DD-PBE0 on HSE06 geometries predicts that the v_Si–v_O pair in tetragonal HfSiO4 (space group I41/amd, No. 141) (charge -1, spin 1/2, about C1 symmetry, nucleus: Hf with 8 O at 1.99 to 2.41 Å, 2.13 Å from the atom with the most spin) (remark: this charge is never the stable one) has a net unpaired spin inside the atomic Voronoi polyhedron of -0.006 electrons.